Calculated properties

Task: estimate the transition-state theory on optB88-vdW//r2SCAN+rVV10 result for the reaction SiC3H9* + Cl* → SiC2H6Cl* + CH3* at a full inhibitor layer of chlorotrimethylsilane (bound by SiMe3Cl → SiC3H9* + Cl*; 2.2 per nm²) on clean TiN(100) (slab cell with a surface area of 1.78 nm²) (remark: r2SCAN+rVV10 missed its lab check on layers' densities and losses; with estimated vibrations).
Answer: Arrhenius activation energy in the forward direction at 250 °C 0.92 eV, log10 of the forward rate constant in s⁻¹ at 250 °C 4.6 and lg(r<sub>f</sub> / s⁻¹) per site, reverse reaction excluded, T = 250 °C 4.6

Task: estimate the transition-state theory on rev-vdW-DF2//r2SCAN+rVV10 result for the reaction C6H17N2Si* → CH2* + C5H15N2Si* at a full inhibitor layer of bis(dimethylamino)dimethylsilane (bound by SiMe2(NMe2)2 → SiC6H17N2* + ½ H2; 2.0 per nm²) on clean Mo(110) surface (slab cell with a surface area of 1.54 nm²) (remark: r2SCAN+rVV10 missed its lab check on layers' densities and losses; with estimated vibrations).
Answer: Arrhenius activation energy in the forward direction at 250 °C 0.18 eV, log10 of the forward rate constant in s⁻¹ at 250 °C 11.1 and lg(r<sub>f</sub> / s⁻¹) per site, reverse reaction excluded, T = 250 °C 11.1